Compound	Symmetry	System	Functional	Remark	Result
As1 In1 Li4 O6	C2	Li_In	DD-RSH-CAM	-	(0/-) charge transition level above the VBM 2.31 eV; (0/-) charge transition level below the CBM 4.42 eV; (-/2-) charge transition level above the VBM 2.66 eV; (-/2-) charge transition level below the CBM 4.07 eV
Al1 La1 O3	-	Ag hopping between interstitial positions, rhombohedral, q = +1	HSE06	this method missed its lab check	ΔE_m for three-dimensional migration 1.18 eV
(001)-oriented Co2 Si1 Y1 surface	Cmcm	top layer Co2 Si1 Y1, then Co2 Si1 Y1	r2SCAN	-	outward relaxation of surface Y atoms relative to the slab center -0.07 Å; outward relaxation of surface Si atoms relative to the slab center 0.09 Å
(112)-oriented Cl1 Cs1 F3 Sb1 surface	I-42m	top layer a half layer of Cl, then 2 Cs, from the bulk band edges	r2SCAN	-	valence band maximum below the vacuum level 6.1 eV